Simulation summary

(0 1 0)-oriented TaWMo3 surface [Cm], d_slab = 6.7 Å by DFT-PBEsol => N(E) within ~0.2 eV of E_F 0.968 states/eV per atom
W2FeB2 [Immm] by WC => N(E) within ~0.2 eV of E_F 0.558 states/eV per atom
(1 1 0)-oriented CuZnSn surface [Fmmm], d_slab = 6.8 Å by DFT-PBEsol => N(E) within ~0.2 eV of E_F 0.255 states/eV per atom
(0001)-oriented TaCo3 surface [R-3m], d_slab = 4.1 Å by DFT-PBEsol => N(E) within ~0.2 eV of E_F 0.926 states/eV per atom, spin polarization around the Fermi energy -57.26 %, max. atomic spin moment m_s 1.031 Bohr magnetons
HfMo2Si6 [C222] by optB88-vdW => N(E) within ~0.2 eV of E_F 0.239 states/eV per atom
Hf2VSe6 [C2/m] by vdW-DF => N(E) within ~0.2 eV of E_F 0.514 states/eV per atom, spin polarization around the Fermi energy 79.33 %, max. atomic spin moment m_s 1.432 Bohr magnetons
PdNiSi2 [P2_1/m] by DFT-PBE => N(E) within ~0.2 eV of E_F 0.310 states/eV per atom
rutile VO2 [P42/mnm], (100) surface, 6.9 Å film by DFT (r2SCAN) (remark: doubtful) => N(E) within ~0.2 eV of E_F 0.836 states/eV per atom
Ti, (001) surface slab, thickness: approx. 12 Å by DFT-PBEsol => N(E) within ~0.2 eV of E_F 2.135 states/eV per atom
Ru2Al3 [I4/mmm], (001) surface, 14.3 Å film by DFT-PBEsol (remark: doubtful) => N(E) within ~0.2 eV of E_F 0.205 states/eV per atom
Sn3H, isolated sheet by DFT-PBEsol (remark: doubtful) => N(E) within ~0.2 eV of E_F 0.016 states/eV per atom
SrSi2 [P-3m1] by vdW-DF-cx => N(E) within ~0.2 eV of E_F 0.226 states/eV per atom, ⟨v_F⟩ 6.301 10⁵ m/s